First-principles data

Formula & Space group & Case & Method & Remark & Result \\
\hline
amorphous SiO2 with 4.1 OH per nm² & - & band of the O-H stretch of hydrogen-bonded OH bonded to Si (the 2nd highest in wavenumber of 3 such; one mode per cell) at the reacting site before the step O-H* + SiMe3Cl → O-SiMe3* + HCl, 1.5 nm² cell & PBEsol & one small patch, and a learned potential made the glass & average interatomic distance in the bonds that stretch 0.994 Å \\
the gas-phase dissociative electron attachment e⁻ + Sn(NH2)2 → Sn(NH2) + NH2⁻ & - & - & ωB97M-V//ωB97X-D3(BJ) & not checked against measurements & Eth (thermochemical, 0 K) 2.55 eV \\
gaseous Sb(OH) & - & name: hydroxoantimony & B2GP-PLYP-D3(BJ)//ωB97X-D3(BJ) & not checked against measurements & vertical IP 8.00 eV; first adiabatic ionization energy 7.92 eV; EA_v 0.89 eV; adiabatic electron affinity EA_ad 1.00 eV; anion VDE 1.05 eV \\
amorphous In-Zn-O with In:Zn = 1:1 & - & O atom (bonded to 4 In at 2.15 to 2.45 Å), non-defective cell, melt-quench realization 2 & r²SCAN with semicore states & such values missed their lab check; a learned potential made the glass & ¹⁷O quadrupole coupling constant (C_Q) 1.70 MHz \\
Pca2_1 ZrO₂ (001) slab in vacuum (4 cation layers) & - & c as the polar axis, 1×2 slab, 1 O²⁻ removed from the negative side and placed on the positive side in each 53 Å² cell & r²SCAN+rVV10 & not checked against measurements; it may have no barrier to the lower form; only metastable & tensile (+) or compressive (−) surface stress along the cell's 5.06 Å axis 0.44 N/m; tension-positive surface stress at right angles to the cell's 5.06 Å side -0.65 N/m; absolute off-diagonal component of the surface stress tensor, with one axis along the 5.06 Å cell edge 0.26 N/m \\
bare W(110) vs. a-TiO₂ (4.1 OH/nm²) & - & initial uptake of tetrakis(dimethylamido)hafnium after the inhibitor 3-hexyne (100 Pa; a full layer wherever it stays), precursor pressure of 10 Pa & transition-state theory on optB88-vdW//r²SCAN+rVV10 (no better than guessing on published processes) & r2SCAN+rVV10 missed its lab check on sticking probabilities; first steps on ideal surfaces, not a film's selectivity; one patch of a glass that a learned potential made; this approach missed its lab check on selectivity; uptake on TiO2 is rough; uptake on W(110) is rough & log10 of the ratio of the uptake rate on W(110) to that on TiO₂ at 150 °C -20.1; log10 of the ratio of the uptake rate on W(110) to that on TiO₂ at 250 °C -18.3; log10 of the ratio of the uptake rate on W(110) to that on TiO₂ at 350 °C -17.1 \\
the reaction Al(CH3CH(CH2)CH3)(iPr-amd)* → Al(iPr-amd)* + CH3CH(CH2)CH3* on Al/Co-terminated CoAl(110) & - & iPr-amd: N,N'-diisopropylacetamidinate & harmonic transition-state theory on rev-vdW-DF2 & this method missed its lab check on barriers & log10 of the forward rate constant in s⁻¹ at 200 °C 13.0; log10 of the forward rate constant in s⁻¹ at 300 °C 13.1; log10 of the forward rate constant in s⁻¹ at 400 °C 13.1; log10 of the reverse rate constant in s⁻¹ at 300 °C, per site at unit coverages 7.5 \\
monoclinic gallium oxide & - & Ga-site Hf, q = +1 defect at the Ga(oct) position & r2SCAN & - & Hf displacement from the ideal lattice site 0.06 Å \\
HfF₄(100) slab with one more HfF₄ unit & - & reaction Hf* + 4 F* + SiBr4(g) → HfF3Br(g) + SiFBr3(g) at the added Hf atom (originally bonded to 6 F), simulation cell with a 1.52 nm² cross-section parallel to the surface & ωB97M-V//r²SCAN+rVV10 & r2SCAN+rVV10 missed its lab check on which materials etch & ΔE_overall per atom removed 1.81 eV \\
amorphous Si₃N₄ surface with 4.3 NH₂ nm⁻² and 4.3 NH nm⁻² & - & reaction N-H* + Ru(EtCp)2 → N-Ru(EtCp)* + EtCpH (Ru(EtCp)2 = bis(ethylcyclopentadienyl)ruthenium) at a full inhibitor layer of butylamine (bound by BuNH2 → C4H11N*; 1.7 per nm²), cell footprint 1.16 nm² & optB88-vdW//r²SCAN+rVV10 & not checked against measurements; its edge-sharing tetrahedra may be unusually reactive; one patch of a glass that a learned potential made; the slab has a lower form & energy change of reaction from isolated reactants to adsorbed products 0.50 eV; reaction energy from the separated reactants to the separated products 1.61 eV \\
oxygen vacancy near the a-Al₂O₃/a-SiO₂ interface & - & 5.9 Å from interface 2 in a-SiO₂, coordinated by 2 Si & TASK & one site in one model; shallow levels aren't counted & energetically favored charge state with the Fermi level at the top of the valence band of amorphous Al₂O₃ 2 e; equilibrium defect charge in the n-type limit, EF = EC of amorphous Al₂O₃ 0.00 e \\
IGZO (InGaZnO₄) & P2/m & complex formed by O-site N and a H interstitial, Ga and Zn ordered in rows, charge 0, on the O site with 2 Ga at 1.90 Å and 2 Zn at 1.99 to 2.34 Å, atom: O with 1 Ga at 1.99 Å and 3 In at 2.19 to 2.28 Å, 2.2 Å from the defect & PBEsol ΔSCF on r²SCAN geometries & such values missed their lab check & oxygen 1s core-electron binding energy minus its value at the same site in the defect-free lattice -0.19 eV; O 1s core-level shift with respect to the site-averaged pristine bulk value -0.31 eV \\
O interstitial in an amorphous In-Ga mixed oxide (In:Ga = 3:1 by moles of metal) & - & peroxo site, q = 0 geometry: d(O–Ga) = 1.95 Å, d(O–In) = 2.22 Å, d(O′–Ga) = 1.93 Å, d(O′–In) = 2.33 Å & HSE06 & a learned potential made the glass; not checked against measurements, and a related check on crystals missed; one site in one model & (0/2-) level relative to the valence band maximum 1.80 eV \\
amorphous Si4O5N2 & - & reaction Si-O + HF → Si-F + H-O of one molecule with one Si-O bond, at one 1.65 Å bond picked for a low product, with the attacked Si bonded to 2 O and 2 N, and the leaving O to 2 Si at an angle of 91° to the bond & r²SCAN+rVV10 & a learned potential made the glass; the attacked bond doesn't fully break & zero-point energy (ZPE) contribution to the transition state energy, referenced to the isolated molecule and the empty glass 0.04 eV; ZPE(products) − ZPE(free reactant molecule) − ZPE(empty glass) 0.12 eV \\
titanium disilicide (TiSi₂) & Fddd & vacancy-mediated W diffusion, Ti-site species + V_Ti pair, cell setting a < b < c, chemical-potential range cut off by elemental precipitation or spontaneous vacancies, stability against other compounds not imposed & optB86b-vdW on r²SCAN geometries & the same calculation in r2SCAN missed its lab check; diffusion in real samples may be far faster & activation energy of diffusion with equilibrium vacancies, Ti-rich 9.13 eV; activation energy of diffusion with equilibrium vacancies, Si-rich 7.48 eV \\
4H-SiC & P63mc & P on Si's site, 4H polytype, quasi-cubic (k) Si site, charge +1 & HSE06 & - & on-site force constant of P along the softest direction 31.6 eV/Å²; P self-force constant in the principal direction of intermediate stiffness 32.2 eV/Å²; largest eigenvalue of the on-site force-constant matrix of P 32.2 eV/Å² \\